Simulation summary

1. BeZn3S4 (P-43m): DFT (LDA) ΔH_f -1.0 eV/atom
2. Al2B6N5P3 (P3m1): SG4 ΔH_f -0.5 eV/atom
3. SnGe5Si5C (Cm): DFT-r2SCAN ΔH_f 0.3 eV/atom
4. Zr12C6As2PSe3 (P-62m): r²SCAN+SOC ΔH_f -1.3 eV/atom
5. InHBr (C2/m): DFT-r2SCAN ΔH_f -0.5 eV/atom
6. MnP-type zirconium monotelluride (Pnma): mBEEF ΔH_f -1.0 eV/atom
7. Ag2CdP2S6 (C2/c): MACE-MPA-0+D3(BJ) (machine-learned potential) ΔH_f -0.4 eV/atom
8. BaAg5Ga2 (Immm): DFT-HSE06 (remark: doubtful: it includes the strain energy of another functional's geometry) ΔH_f -0.1 eV/atom
9. Ti9Zn3CN2 (P-3m1): SG4 (remark: doubtful: it includes the strain energy of another functional's geometry) ΔH_f -0.8 eV/atom
10. InAl5SbAs5 (Pm): DFT-r2SCAN ΔH_f -0.5 eV/atom
11. Sc2Co3Si (P6_3/mmc): MACE-MPA-0 (machine-learned potential) ΔH_f -0.6 eV/atom
12. ordered Rb0.8K0.2H (R-3m): DFT-PBEsol ΔH_f -0.2 eV/atom